Simulation summary

a free-standing (001) film of 6 cation layers cut from polar orthorhombic (Pca21) HfO2, polar axis c, 1×2 cell, with 2 × (OH⁻ added on the positive face and H⁺ added on the negative face), doped with 1 Ce for Hf per 52 Å² cell, dopants in the outermost cation layer at the polarization's positive face
functional: r2SCAN+rVV10
remark: this method missed its lab check; includes a lasting rearrangement of the host with the dopants in the middle
segregation energy from the film's middle (negative if favorable): -0.916 eV per Ce